RbKCl2 (P4/mmm), Sr substituting for K, 1 in 8 by PBE+D3(BJ) (remark: doubtful: it includes the strain energy of another functional's geometry) → substitutional energy 1.15 eV
GaAl5N6 (Cm, no. 8), tin dopant on an aluminum site (site 2 of 5), site fraction 1/10 by PBE → substitutional energy 5.36 eV